Simulation summary

compound	space group	method	result
AlHTe2	Pm	HSE06 with spin-orbit coupling	fraction of the CBM spin texture along a single axis (HSE06) 100 %; HSE06 spin-splitting energy ΔE at the CBM 1 meV; bandgap calculated using HSE06 with SOC 1.96 eV; uniaxial share of the spin texture around the valence band maximum, calculated with HSE06 100 %; spin splitting at the top of the valence band with the HSE06 hybrid functional 32 meV; HSE06 Rashba coefficient αR at the CBM 0.08 eV Å
BiTlRb2O3	R3m	HSE06 with spin-orbit coupling	fraction of the CBM spin texture along a single axis (HSE06) 50 %; HSE06 spin-splitting energy ΔE at the CBM 0.000 meV; uniaxial share of the spin texture around the valence band maximum, calculated with HSE06 50 %; spin splitting at the top of the valence band with the HSE06 hybrid functional 13 meV; HSE06 Rashba coefficient αR at the CBM 0.06 eV Å; VBM Rashba splitting coefficient calculated with HSE06 0.41 eV Å
Hg2PbSeS2	C2	HSE06 with spin-orbit coupling	fraction of the CBM spin texture along a single axis (HSE06) 97 %; HSE06 spin-splitting energy ΔE at the CBM 102 meV; bandgap calculated using HSE06 with SOC 1.57 eV; spin splitting at the top of the valence band with the HSE06 hybrid functional 52 meV; HSE06 Rashba coefficient αR at the CBM 0.88 eV Å; overall weight of one spin axis in the CB-edge spin texture with the HSE06 hybrid functional 77 %
HIO3	P212121	HSE06 with spin-orbit coupling	fraction of the CBM spin texture along a single axis (HSE06) 100 %; HSE06 spin-splitting energy ΔE at the CBM 179 meV; bandgap calculated using HSE06 with SOC 4.55 eV; spin splitting at the top of the valence band with the HSE06 hybrid functional 31 meV; HSE06 Rashba coefficient αR at the CBM 0.85 eV Å; overall weight of one spin axis in the CB-edge spin texture with the HSE06 hybrid functional 100 %
BiSrTe2Br	P3m1	HSE06 with spin-orbit coupling	fraction of the CBM spin texture along a single axis (HSE06) 50 %; HSE06 spin-splitting energy ΔE at the CBM 157 meV; bandgap calculated using HSE06 with SOC 0.80 eV; spin splitting at the top of the valence band with the HSE06 hybrid functional 194 meV; HSE06 Rashba coefficient αR at the CBM 1.99 eV Å; overall weight of one spin axis in the CB-edge spin texture with the HSE06 hybrid functional 50 %
GaGe3HTe4	P3m1	HSE06 with spin-orbit coupling	fraction of the CBM spin texture along a single axis (HSE06) 96 %; HSE06 spin-splitting energy ΔE at the CBM 12 meV; bandgap calculated using HSE06 with SOC 0.07 eV; spin splitting at the top of the valence band with the HSE06 hybrid functional 343 meV; HSE06 Rashba coefficient αR at the CBM 0.61 eV Å; overall weight of one spin axis in the CB-edge spin texture with the HSE06 hybrid functional 69 %
KNaPb2O3	C2	HSE06 with spin-orbit coupling	fraction of the CBM spin texture along a single axis (HSE06) 41 %; HSE06 spin-splitting energy ΔE at the CBM 190 meV; bandgap calculated using HSE06 with SOC 1.61 eV; uniaxial share of the spin texture around the valence band maximum, calculated with HSE06 60 %; spin splitting at the top of the valence band with the HSE06 hybrid functional 11 meV; HSE06 Rashba coefficient αR at the CBM 1.55 eV Å
GaCdAgTe3	Cm	HSE06 with spin-orbit coupling	fraction of the CBM spin texture along a single axis (HSE06) 58 %; HSE06 spin-splitting energy ΔE at the CBM 2 meV; bandgap calculated using HSE06 with SOC 0.69 eV; uniaxial share of the spin texture around the valence band maximum, calculated with HSE06 66 %; spin splitting at the top of the valence band with the HSE06 hybrid functional 9 meV; HSE06 Rashba coefficient αR at the CBM 0.34 eV Å
SnGaBaH	P3m1	HSE06 with spin-orbit coupling	fraction of the CBM spin texture along a single axis (HSE06) 50 %; HSE06 spin-splitting energy ΔE at the CBM 0.000 meV; bandgap calculated using HSE06 with SOC 0.74 eV; spin splitting at the top of the valence band with the HSE06 hybrid functional 0.000 meV; split-off energy Δ0 at the valence-band maximum in HSE06 0.400 eV; HSE06 Rashba coefficient αR at the CBM 0.09 eV Å
InBiSe2S	R3m	HSE06 with spin-orbit coupling	fraction of the CBM spin texture along a single axis (HSE06) 50 %; HSE06 spin-splitting energy ΔE at the CBM 113 meV; bandgap calculated using HSE06 with SOC 0.55 eV; uniaxial share of the spin texture around the valence band maximum, calculated with HSE06 50 %; spin splitting at the top of the valence band with the HSE06 hybrid functional 140 meV; HSE06 Rashba coefficient αR at the CBM 1.62 eV Å
SnBaSb2Te5	P3m1	HSE06 with spin-orbit coupling	fraction of the CBM spin texture along a single axis (HSE06) 50 %; HSE06 spin-splitting energy ΔE at the CBM 106 meV; bandgap calculated using HSE06 with SOC 0.20 eV; uniaxial share of the spin texture around the valence band maximum, calculated with HSE06 50 %; spin splitting at the top of the valence band with the HSE06 hybrid functional 64 meV; HSE06 Rashba coefficient αR at the CBM 3.17 eV Å
TlBiO2	Pm	HSE06 with spin-orbit coupling	fraction of the CBM spin texture along a single axis (HSE06) 82 %; HSE06 spin-splitting energy ΔE at the CBM 61 meV; bandgap calculated using HSE06 with SOC 2.36 eV; uniaxial share of the spin texture around the valence band maximum, calculated with HSE06 81 %; spin splitting at the top of the valence band with the HSE06 hybrid functional 3 meV; HSE06 Rashba coefficient αR at the CBM 0.91 eV Å